Calculated properties

- InGaZnO<sub>4</sub> in the amorphous phase, Ga atom (neighbours O at 1.86, 1.89, 1.89, 1.98 and 2.18 Å; nearest metal Zn at 2.91 Å; 4.01 Å from the defect) at interstitial H (charge 0; as H on metal; nearest metals Zn at 1.7 Å, Ga at 2.4 Å, In at 2.7 Å, Zn at 2.8 Å and Ga at 2.9 Å): LAK on r²SCAN geometries (remark: a learned potential made the glass; the structure isn't a minimum in HSE06; the isotropic part lacks core polarization; this form is never the stable one in HSE06) a<sub>iso</sub> for ⁶⁹Ga -30.5 MHz, smallest-magnitude ⁶⁹Ga A-tensor principal value -27.9 MHz, intermediate-magnitude principal value of the ⁶⁹Ga hyperfine tensor -31.7 MHz, principal ⁶⁹Ga HFCC (largest in magnitude) -32.1 MHz
- non-crystalline In–Ga–Zn oxide with [In]:[Ga]:[Zn] = 1:3:2, Ga atom (neighbours O at 1.81, 1.83, 1.87 and 1.90 Å; nearest metal Zn at 3.04 Å; 4.14 Å from the defect) at an O vacancy (charge +1; the missing O was bonded to 1 In, 1 Ga and 1 Zn; nearest metals Ga at 1.7 Å, Zn at 2.0 Å, In at 2.5 Å, Ga at 3.1 Å and In at 3.4 Å): DFT-r2SCAN (remark: not checked against measurements; a learned potential made the glass; this method's Ga and In couplings were 30 to 70% too small in two measured radicals; the isotropic part lacks core polarization; this form is never the stable one in HSE06) a<sub>iso</sub> for ⁶⁹Ga 57.3 MHz, smallest-magnitude ⁶⁹Ga A-tensor principal value 53.1 MHz, intermediate-magnitude principal value of the ⁶⁹Ga hyperfine tensor 53.4 MHz, principal ⁶⁹Ga HFCC (largest in magnitude) 65.3 MHz